Calculated properties

- GaZn2Ti in P4/mmm: r²SCAN zz component of the Ti electric-field-gradient tensor in its principal axis system 0.26 ×10²¹ V/m², Ti quadrupolar asymmetry parameter ηQ 0.00, Ti quadrupolar coupling magnitude 1.57 MHz, maximum titanium nuclear quadrupole resonance (NQR) frequency 0.336 MHz, zz component of the Zn electric-field-gradient tensor in its principal axis system 4.47 ×10²¹ V/m², Zn quadrupolar asymmetry parameter ηQ 0.22
- PuBaCsCl6 in P-31c: r2SCAN+U zz component of the Cs electric-field-gradient tensor in its principal axis system 0.77 ×10²¹ V/m², Cs quadrupolar asymmetry parameter ηQ 0.47, Cs quadrupolar coupling magnitude 0.064 MHz, maximum cesium nuclear quadrupole resonance (NQR) frequency 0.013 MHz, zz component of the Ba electric-field-gradient tensor in its principal axis system 5.94 ×10²¹ V/m², Ba quadrupolar asymmetry parameter ηQ 0.14
- AlNi7 in Fm-3m: r²SCAN zz component of the Al electric-field-gradient tensor in its principal axis system 0.00 ×10²¹ V/m²
- Bi3GaZr5 in P63/mcm: r²SCAN zz component of the Ga electric-field-gradient tensor in its principal axis system 4.93 ×10²¹ V/m², Ga quadrupolar asymmetry parameter ηQ 0.00, Ga quadrupolar coupling magnitude 20.4 MHz, maximum gallium nuclear quadrupole resonance (NQR) frequency 10.2 MHz, zz component of the Bi electric-field-gradient tensor in its principal axis system -15.5 ×10²¹ V/m², Bi quadrupolar asymmetry parameter ηQ 0.58
- GdKSiS4 in P21: r2SCAN+rVV10 zz component of the K electric-field-gradient tensor in its principal axis system 0.89 ×10²¹ V/m², K quadrupolar asymmetry parameter ηQ 0.36, K quadrupolar coupling magnitude 1.30 MHz, maximum potassium nuclear quadrupole resonance (NQR) frequency 0.666 MHz, zz component of the Gd electric-field-gradient tensor in its principal axis system -7.78 ×10²¹ V/m², Gd quadrupolar asymmetry parameter ηQ 0.92
- C10H7CuN7O in P-1: r2SCAN+rVV10 zz component of the Cu electric-field-gradient tensor in its principal axis system -15.0 ×10²¹ V/m², Cu quadrupolar asymmetry parameter ηQ 0.25, Cu quadrupolar coupling magnitude 80.0 MHz, maximum copper nuclear quadrupole resonance (NQR) frequency 40.4 MHz, zz component of the O electric-field-gradient tensor in its principal axis system -14.1 ×10²¹ V/m², O quadrupolar asymmetry parameter ηQ 0.96
- Zn3Fr2S4 in Ibam: r2SCAN+rVV10 zz component of the Fr electric-field-gradient tensor in its principal axis system -10.3 ×10²¹ V/m², Fr quadrupolar asymmetry parameter ηQ 0.61, zz component of the S electric-field-gradient tensor in its principal axis system 3.92 ×10²¹ V/m², S quadrupolar asymmetry parameter ηQ 0.60, S quadrupolar coupling magnitude 6.58 MHz, maximum sulfur nuclear quadrupole resonance (NQR) frequency 3.48 MHz
- FeBaP in P4/nmm: r2SCAN+rVV10 zz component of the P electric-field-gradient tensor in its principal axis system 0.50 ×10²¹ V/m², P quadrupolar asymmetry parameter ηQ 0.76
- SnRh5Si in P4/mmm: r²SCAN zz component of the Sn electric-field-gradient tensor in its principal axis system -1.76 ×10²¹ V/m², Sn quadrupolar asymmetry parameter ηQ 0.00, zz component of the Si electric-field-gradient tensor in its principal axis system 1.17 ×10²¹ V/m², Si quadrupolar asymmetry parameter ηQ 0.00
- NbInEu2O6 in P21/c: r²SCAN zz component of the Eu electric-field-gradient tensor in its principal axis system -10.3 ×10²¹ V/m², Eu quadrupolar asymmetry parameter ηQ 0.14, Eu quadrupolar coupling magnitude 225 MHz, maximum europium nuclear quadrupole resonance (NQR) frequency 67.3 MHz, zz component of the In electric-field-gradient tensor in its principal axis system -1.23 ×10²¹ V/m², In quadrupolar asymmetry parameter ηQ 1
- FeCrSi in Cmmm: r²SCAN zz component of the Fe electric-field-gradient tensor in its principal axis system 1.95 ×10²¹ V/m², Fe quadrupolar asymmetry parameter ηQ 0.04, zz component of the Si electric-field-gradient tensor in its principal axis system -0.62 ×10²¹ V/m², Si quadrupolar asymmetry parameter ηQ 0.69
- Cu2HgSnTeSe3 in Cm: r2SCAN+rVV10 zz component of the Cu electric-field-gradient tensor in its principal axis system -1.03 ×10²¹ V/m², Cu quadrupolar asymmetry parameter ηQ 0.91, Cu quadrupolar coupling magnitude 5.49 MHz, maximum copper nuclear quadrupole resonance (NQR) frequency 3.10 MHz, zz component of the Sn electric-field-gradient tensor in its principal axis system -2.45 ×10²¹ V/m², Sn quadrupolar asymmetry parameter ηQ 0.61
- Ca2IrAuN in P4/mmm: r²SCAN zz component of the Ca electric-field-gradient tensor in its principal axis system -3.51 ×10²¹ V/m², Ca quadrupolar asymmetry parameter ηQ 0.56, Ca quadrupolar coupling magnitude 3.47 MHz, maximum calcium nuclear quadrupole resonance (NQR) frequency 0.719 MHz, zz component of the N electric-field-gradient tensor in its principal axis system -3.66 ×10²¹ V/m², N quadrupolar asymmetry parameter ηQ 0.00
- In2RaPo4 in I422: r2SCAN+rVV10 zz component of the Ra electric-field-gradient tensor in its principal axis system 3.81 ×10²¹ V/m², Ra quadrupolar asymmetry parameter ηQ 0.00, zz component of the In electric-field-gradient tensor in its principal axis system 0.73 ×10²¹ V/m², In quadrupolar asymmetry parameter ηQ 0.46, In quadrupolar coupling magnitude 13.7 MHz, maximum indium nuclear quadrupole resonance (NQR) frequency 2.25 MHz
- Au3Pd4Nb2 in C2/m: r²SCAN zz component of the Nb electric-field-gradient tensor in its principal axis system -2.52 ×10²¹ V/m², Nb quadrupolar asymmetry parameter ηQ 0.59, Nb quadrupolar coupling magnitude 19.5 MHz, maximum niobium nuclear quadrupole resonance (NQR) frequency 3.15 MHz
- Ag2EuSi2 in I4/mmm: r²SCAN zz component of the Eu electric-field-gradient tensor in its principal axis system 4.98 ×10²¹ V/m², Eu quadrupolar asymmetry parameter ηQ 0.10, Eu quadrupolar coupling magnitude 109 MHz, maximum europium nuclear quadrupole resonance (NQR) frequency 32.6 MHz, zz component of the Ag electric-field-gradient tensor in its principal axis system -2.41 ×10²¹ V/m², Ag quadrupolar asymmetry parameter ηQ 0.01
- Ga5FeY in P4/mmm: r²SCAN zz component of the Y electric-field-gradient tensor in its principal axis system -1.06 ×10²¹ V/m², Y quadrupolar asymmetry parameter ηQ 0.00, zz component of the Fe electric-field-gradient tensor in its principal axis system 1.44 ×10²¹ V/m², Fe quadrupolar asymmetry parameter ηQ 0.00
- TlCs2Ge2I7 in C2/m: r2SCAN+rVV10 zz component of the Cs electric-field-gradient tensor in its principal axis system -1.24 ×10²¹ V/m², Cs quadrupolar asymmetry parameter ηQ 0.24, Cs quadrupolar coupling magnitude 0.103 MHz, maximum cesium nuclear quadrupole resonance (NQR) frequency 0.022 MHz, zz component of the Tl electric-field-gradient tensor in its principal axis system -0.33 ×10²¹ V/m², Tl quadrupolar asymmetry parameter ηQ 0.57
- Ga7Zn5Sr in Imm2: r²SCAN zz component of the Sr electric-field-gradient tensor in its principal axis system 0.72 ×10²¹ V/m², Sr quadrupolar asymmetry parameter ηQ 0.26, Sr quadrupolar coupling magnitude 5.34 MHz, maximum strontium nuclear quadrupole resonance (NQR) frequency 0.884 MHz
- Ga4AgIrY2 in Amm2: r²SCAN zz component of the Ag electric-field-gradient tensor in its principal axis system 5.34 ×10²¹ V/m², Ag quadrupolar asymmetry parameter ηQ 0.21
- Mg5Y in P6/mmm: r²SCAN zz component of the Y electric-field-gradient tensor in its principal axis system 2.58 ×10²¹ V/m², Y quadrupolar asymmetry parameter ηQ 0.00
- Zn2Mg7Sr3 in R-3m: r²SCAN zz component of the Zn electric-field-gradient tensor in its principal axis system -3.07 ×10²¹ V/m², Zn quadrupolar asymmetry parameter ηQ 0.00, Zn quadrupolar coupling magnitude 9.06 MHz, maximum zinc nuclear quadrupole resonance (NQR) frequency 2.72 MHz
- WHfSi in Pnma: r²SCAN zz component of the Si electric-field-gradient tensor in its principal axis system -1.42 ×10²¹ V/m², Si quadrupolar asymmetry parameter ηQ 0.50
- SrAs2F12 in Pm-3m: r²SCAN zz component of the As electric-field-gradient tensor in its principal axis system 3.00 ×10²¹ V/m², As quadrupolar asymmetry parameter ηQ 0.00, As quadrupolar coupling magnitude 22.6 MHz, maximum arsenic nuclear quadrupole resonance (NQR) frequency 11.3 MHz
- ZnKP in P63/mmc: r²SCAN zz component of the K electric-field-gradient tensor in its principal axis system -1.91 ×10²¹ V/m², K quadrupolar asymmetry parameter ηQ 0.00, K quadrupolar coupling magnitude 2.79 MHz, maximum potassium nuclear quadrupole resonance (NQR) frequency 1.40 MHz, zz component of the Zn electric-field-gradient tensor in its principal axis system 14.4 ×10²¹ V/m², Zn quadrupolar asymmetry parameter ηQ 0.00
- FePd3 in P63/mmc: r²SCAN zz component of the Fe electric-field-gradient tensor in its principal axis system -1.45 ×10²¹ V/m², Fe quadrupolar asymmetry parameter ηQ 0.00, zz component of the Pd electric-field-gradient tensor in its principal axis system 1.59 ×10²¹ V/m², Pd quadrupolar asymmetry parameter ηQ 0.72, Pd quadrupolar coupling magnitude 25.4 MHz, maximum palladium nuclear quadrupole resonance (NQR) frequency 7.04 MHz
- N2O4IF5 in P-1: r2SCAN+rVV10 zz component of the I electric-field-gradient tensor in its principal axis system -45.4 ×10²¹ V/m², I quadrupolar asymmetry parameter ηQ 0.00, I quadrupolar coupling magnitude 755 MHz, maximum iodine nuclear quadrupole resonance (NQR) frequency 227 MHz
- Ca3RuN3 in P63/m: r²SCAN zz component of the Ca electric-field-gradient tensor in its principal axis system 5.09 ×10²¹ V/m², Ca quadrupolar asymmetry parameter ηQ 0.31, Ca quadrupolar coupling magnitude 5.02 MHz, maximum calcium nuclear quadrupole resonance (NQR) frequency 1.07 MHz, zz component of the Ru electric-field-gradient tensor in its principal axis system 3.97 ×10²¹ V/m², Ru quadrupolar asymmetry parameter ηQ 0.40
- NbTi4SiSb2 in I4/mcm: r²SCAN zz component of the Sb electric-field-gradient tensor in its principal axis system 14.9 ×10²¹ V/m², Sb quadrupolar asymmetry parameter ηQ 0.45, Sb quadrupolar coupling magnitude 195 MHz, maximum antimony nuclear quadrupole resonance (NQR) frequency 56.5 MHz
- Sr4TeSe3 in P2/c: r2SCAN+rVV10 zz component of the Te electric-field-gradient tensor in its principal axis system 1.42 ×10²¹ V/m², Te quadrupolar asymmetry parameter ηQ 0.68
- Pd5CoTi6 in C2/m: r²SCAN zz component of the Co electric-field-gradient tensor in its principal axis system -4.87 ×10²¹ V/m², Co quadrupolar asymmetry parameter ηQ 0.49, Co quadrupolar coupling magnitude 49.5 MHz, maximum cobalt nuclear quadrupole resonance (NQR) frequency 10.3 MHz
- ScLiNa2Cl6 in R3: r²SCAN zz component of the Li electric-field-gradient tensor in its principal axis system 0.013 ×10²¹ V/m², Li quadrupolar asymmetry parameter ηQ 0.00, Li quadrupolar coupling magnitude 0.013 MHz, maximum lithium nuclear quadrupole resonance (NQR) frequency 0.007 MHz, zz component of the Sc electric-field-gradient tensor in its principal axis system -0.049 ×10²¹ V/m², Sc quadrupolar asymmetry parameter ηQ 0.00